First-principles data

reaction Ru(tmm)(CO)3* → Ru(CH2C(CH)CH2)(CO)3* + H* on Ru(0001) precovered with 3.8 NH per nm², 1.59 nm² cell, tmm: trimethylenemethane; rev-vdW-DF2 (remark: this method missed its lab check on clean surfaces' barriers; an adsorbed state may be short-lived); activation energy from the adsorbed reactant 0.38 eV